Simulation summary

With PBEsol, we obtain for hexagonal Zr4B6S (space group No. 194) an incompressibility of 227 GPa.
Calculations on Cd2Si3Se6S2 (space group P2) with r2SCAN yield an incompressibility of 31 GPa.
Calculations on rhombohedral Li22Cu7Ge7Te4 (space group No. 160) with r2SCAN+rVV10 yield an incompressibility of 47 GPa.
With r2SCAN+D4, we obtain for 2H-tantalum(IV) telluride an incompressibility of 32 GPa.